{"formula": "SiSn", "sg": "No. 221", "xc": "GFN1-xTB (tight binding)", "total energy with respect to the P-3m1 structure [meV atom⁻¹]": -96.39}